Simulation summary

- C_O+F near the a-SiO2/a-InGaZnO4 interface (model 2), 4.0 angstroms inside the InGaZnO4 (amorphous) from interface 1: HISS (remark: one site in one model; the glass itself may hold the carrier; includes a wider rearrangement of the stack; the same calculation in HSE06 missed its lab check) (+3/+1) charge transition level above the VBM of amorphous InGaZnO4 3.00 eV
- O vacancy with 2 of its neighboring O swapped for 2 N, near the a-Al2O3/a-InGaZnO4 interface, 6.4 angstroms inside the InGaZnO4 (amorphous) from interface 1: r²SCAN (remark: one site in one model; a metastable level in HSE06; the glass itself may hold the carrier; includes a wider rearrangement of the stack; the same calculation in HSE06 missed its lab check) (+2/+1) charge transition level above the VBM of amorphous InGaZnO4 0.94 eV, (+1/0) charge transition level above the VBM of amorphous InGaZnO4 0.39 eV